compound, space group, functional, result, lab value
GaB₃N₂As₂, Imm2, r2SCAN+D3(BJ), volumetric mass density 3.748 g/cc; nearest-neighbor distance averaged over all atoms 1.762 Å; cell length a 3.080 Å; cell parameter along the b axis 16.16 Å; unit-cell edge length c 4.985 Å; mean distance between the arsenic site and the 3 closest atoms 1.944 Å, -
PdPtS₂, I4₁22, r²SCAN, volumetric mass density 8.094 g/cc; nearest-neighbor distance averaged over all atoms 2.324 Å; cell length a 4.942 Å; unit-cell edge length c 12.29 Å; average nearest-neighbor distance around Pt (CN = 4) 2.322 Å; average nearest-neighbor distance around Pd (CN = 4) 2.330 Å, -
ZnGa₂Se₄, P4̄2m, r²SCAN, volumetric mass density 5.147 g/cc; nearest-neighbor distance averaged over all atoms 2.433 Å; cell length a 5.463 Å; unit-cell edge length c 5.629 Å; mean distance between the gallium site and the 4 closest atoms 2.429 Å, "ZnGa2Se4 (defect chalcopyrite, I-4): density = 5.21 g/cm³ (structure type marked uncertain)"
La₂CCl₂, P3̄m1, rVV10, volumetric mass density 4.563 g/cc; nearest-neighbor distance averaged over all atoms 2.830 Å; cell length a 4.038 Å; unit-cell edge length c 9.294 Å; mean distance between the lanthanum site and the 6 closest atoms 2.848 Å, -
Cu₂NbAs₂, P3̄m1, r²SCAN, volumetric mass density 7.557 g/cc; nearest-neighbor distance averaged over all atoms 2.440 Å; cell length a 3.813 Å; unit-cell edge length c 6.455 Å; mean distance between the niobium site and the 6 closest atoms 2.691 Å, -
MgCdTe₂, Cm, r²SCAN, volumetric mass density 4.715 g/cc; nearest-neighbor distance averaged over all atoms 2.807 Å; cell length a 15.28 Å; cell parameter along the b axis 4.612 Å; unit-cell edge length c 7.960 Å; lattice angle β of the conventional cell 100.1 °, -
In₂AlPTe₃, Cm, r²SCAN, volumetric mass density 5.085 g/cc; nearest-neighbor distance averaged over all atoms 2.601 Å; cell length a 14.24 Å; cell parameter along the b axis 4.208 Å; unit-cell edge length c 7.394 Å; lattice angle β of the conventional cell 98.92 °, -
MgHfGa2, P4/mmm, r²SCAN, volumetric mass density 8.128 g/cc; nearest-neighbor distance averaged over all atoms 2.887 Å; cell length a 4.201 Å; unit-cell edge length c 3.962 Å; mean distance between the hafnium site and the 12 closest atoms 2.915 Å, -